First-principles data

Compound & Symmetry & System & Method & Remark & Result \\
\hline
wurtzite aluminum nitride & - & magnesium-calcium pair (MgAl–CaAl), charge 0, spin 1, about Cs symmetry, nucleus: N with 4 Al at 1.86 to 1.90 Å, 2.79 Å from the atom with the most spin, mean of 2 alike & HSE06 & the ground state is unsure & isotropic hyperfine parameter A$_{iso}$ of ¹⁴N 1.78 MHz; ¹⁴N anisotropic hyperfine constant b (A∥ = a + 2b) 1.73 MHz; site spin magnetisation (Voronoi-cell integration) 0.060 electrons; s-projected spin magnetization within the atom's PAW sphere 0.002 electrons; p-projected spin magnetization within the atom's PAW sphere 0.045 electrons \\
h-BN & P63/mmc & N on B's site, at the measured lattice, charge -1, spin 1/2, about Cs symmetry, nucleus: N with 2 B at 1.38 Å, 2.19 Å from the atom with the most spin & r²SCAN on HSE06 geometries & a lower, rearranged state exists; in a test radical the isotropic part was over 25% off the all-electron value & isotropic hyperfine parameter A$_{iso}$ of ¹⁴N 52.8 MHz; ¹⁴N anisotropic hyperfine constant b (A∥ = a + 2b) 9.59 MHz \\
wurtzite gallium nitride & P6$_{3}$mc & fluorine-indium pair (F$_{\mathrm{i}}$–In$_{\mathrm{Ga}}$), charge 0, spin 1/2, about C1 symmetry, nucleus: N with 4 Ga at 1.93 to 1.95 Å, 2.77 Å from the atom with the most spin & r²SCAN on HSE06 geometries & this charge is never the stable one; in a test radical the isotropic part was over 25% off the all-electron value & isotropic hyperfine parameter A$_{iso}$ of ¹⁴N 9.95 MHz; ¹⁴N anisotropic hyperfine constant b (A∥ = a + 2b) 2.90 MHz \\